DFT-r2SCAN run on amorphous Ga-Zn oxide (Ga:Zn = 5:1), O atom (bonded to 4 Ga; 3.13 Å from the defect) at an O vacancy (charge 0; the missing O was bonded to 3 Ga; nearest metals Ga at 1.5 Å, Ga at 1.9 Å, Ga at 2.5 Å, Ga at 3.1 Å and Ga at 3.5 Å) (remark: not checked against measurements; a learned potential made the glass; with the core hole its sign may differ) finished: initial-state O 1s core-level shift (CLS) from the mean O binding energy in the defect-free film = -0.26 eV, initial-state chemical shift of the O 1s XPS binding energy from the same atom's defect-free value = -0.14 eV
r²SCAN+rVV10 on rescaled r²SCAN geometries run on Ru2Al3 (space group I4/mmm), interstitial Cl, most stable site, Cl next to 2 Al and 4 Ru, Cl taken from HCl with release of H2 (remark: not checked against measurements) finished: dissolution energy neglecting zero-point vibrations = 5.04 eV, ZPE-corrected solution energy (ZPE from r2SCAN) = 5.06 eV
DFT-r2SCAN run on Si-doped Σ11 (113)[1-10] symmetric tilt grain boundary in fcc Rh, one solute atom per 0.84 nm² (remark: only its sign was checked against measurements) finished: Rice-Wang change in work of separation per solute atom, solute left in its as-cleaved position (negative if embrittling) = -0.54 eV, change in work of separation per unit area (solute left in its as-cleaved position) = -0.10 J m⁻²
r²SCAN+rVV10 run on wurtzite Al0.75Sc0.25N with compensating vacancies on 4.17% of the cation sites and compensating vacancies on 4.17% of the N sites, stress-free, one quasi-random Al34Sc12N46 cell, uniform polarization reversal through the layered hexagonal structure (remark: not checked against measurements) finished: ferroelectric switching energy barrier = 73.0 meV per formula unit, reaction energy of polarization switching, E_final − E_initial, without dopant rearrangement = 1.4 meV per formula unit
RPBE//rev-vdW-DF2 run on TiCpNCl3 adsorbed on N/Ti-terminated TiN(100) (remark: the same calculation in rev-vdW-DF2 missed its lab check) finished: formation energy E_f with respect to solid titanium and gaseous CH4, HCl, NH3 and H2 = 1.37 eV
HSE06+rVV10 on r²SCAN+rVV10 geometries run on Sc adatom on a free-standing graphene sheet with a C monovacancy edged by 3 N dopants, one on each rim site (remark: not checked against measurements; the saddle is unconfirmed; an electronic state is unsure; leaving the opening costs more) finished: barrier to cross the sheet from its landing position = 2.72 eV
RPBE + defect scattering theory run on rhombohedral Al5Mo (space group R-3c, no. 167), Mo monovacancy (remark: not checked against measurements) finished: isotropic average of the dilute-limit defect resistivity per at.% = 89.7 μΩ cm per at.%
PBE0-D3(BJ)/SMD//B3LYP-D4 run on aqueous reaction Si(NH2)3(N(SiH3)2) + H2SO4 → Si(NH2)3(OS(O)2(OH)) + SiH3(NHSiH3), undissociated molecules at 1 mol/L in pure water, no explicit solvent (remark: checked against only a few measurements) finished: ΔG at 25 °C = -117.4 kJ mol⁻¹
rev-vdW-DF2 run on SiFI3 on the Si-terminated IrSi(011) surface (axes b < a < c) (remark: this method missed its lab check on binding energies; some starts fell apart, so it may be short-lived) finished: harmonic ΔG_ads at 200 °C, 10 Pa = 0.51 eV, harmonic ΔG_ads at 300 °C, 10 Pa = 0.77 eV, harmonic ΔG_ads at 400 °C, 10 Pa = 1.04 eV
RPBE//rev-vdW-DF2 run on reaction SiBr4* → SiBr3* + Br* on Si-terminated ZrSi2(021) (axes c < a < b) (remark: not checked against measurements) finished: reaction energy relative to isolated adsorbed species, without coadsorbate interactions = -1.40 eV
r²SCAN + T-matrix and Boltzmann transport run on 3C-silicon carbide (space group F-43m, no. 216), Zn-for-C substitution, charge +1, 3 unpaired electrons, no free-carrier scattering (remark: this method missed its lab check on dopants that give free carriers; the defect's scattering is probably a little low; leaves out scattering by the defect's spin or reorientation; may not be converged in the phonon mesh) finished: n_defect for a 10% reduction in κL at 300 K = 2.3e+18 cm^-3, n_defect for a 50% reduction in κL at 300 K = 6e+19 cm^-3
r²SCAN-D4//PBE0-D3(BJ) run on gas-phase reaction Co(MeCp)(C2H4)2 + NH3 → Co(NH2)(C2H4)2 + MeCpH (remark: not checked against measurements; the products need a change of spin; the barrier from the reactants' complex may be much higher) finished: ΔH^‡ at 298 K for one step, referenced to isolated reactants = 202.5 kJ mol⁻¹
optB88-vdW//r²SCAN+rVV10 run on a-Al2O3 with an OH site density of 7.2 sites/nm², MoO2Cl2 adsorbed on a full inhibitor layer of (dimethylamino)trimethylsilane (bound by SiMe3(NMe2) + H* → SiC3H9* + C2H7N; 2.7 per nm²), less one molecule per cell,, 1.11 nm² cell (remark: not checked against measurements; one patch of a glass that a learned potential made; the slab has a lower form) finished: E_ads of the molecule (negative = bound) = -1.49 eV
DD-PBE0 on HSE06 geometries run on α-gallium nitride, Ni-for-Ga substitution, charge -1, spin 1, about C1 symmetry, nucleus: Ga with 4 N at 1.90 to 1.96 Å, 3.21 Å from the atom with the most spin finished: nuclear quadrupole coupling constant (NQCC) of gallium-69 = -14.1 MHz, N↑ − N↓ in the atom's Voronoi cell = -0.001 electrons
DFT-r2SCAN run on Pd2Be (space group I4/mmm) (remark: not checked against measurements) finished: ρ₀λ product along a (constant mean free path approximation) = 8.69 ×10⁻¹⁶ Ω m², (ρ₀λ)_c, constant mean free path = 10.0 ×10⁻¹⁶ Ω m², direction-averaged ρ₀λ product (constant mean free path approximation) = 9.09 ×10⁻¹⁶ Ω m²
LAK with a full core hole on r²SCAN geometries run on amorphous InGaZnO_x (In/Ga/Zn molar ratio 1/3/2), O atom (neighbours Zn at 2.00 Å (which has 5 O), Ga at 2.00 Å (5 O), Zn at 2.01 Å (4 O), Zn at 2.04 Å (5 O)), defect-free, quenched sample 4, rearranged to a lower form, 1 eV broadening, energy scale calibrated to ZnO's measured peak (remark: such values missed their lab check; a learned potential made the glass) finished: rising-edge energy at 0.25 Mb in the O K-edge absorption spectrum = 532.13 eV, O K-edge absorption centroid position in the 528–548 eV window = 538.80 eV, O K-edge XAS peak position (1st of 3 peaks) = 534.6 eV, energy of the 2nd of 3 maxima in the oxygen K-edge X-ray absorption spectrum = 537.5 eV, energy of the 3rd of 3 peaks in the O K-edge XAS spectrum = 540.2 eV